First-principles data

Compound	Symmetry	Method	Calculated band gap [eV]
AlAgCaF6	P-31c	hybrid DFT (HSE06)	5.1
Ta2Te2Se	C2/m	hybrid DFT (HSE06)	0.0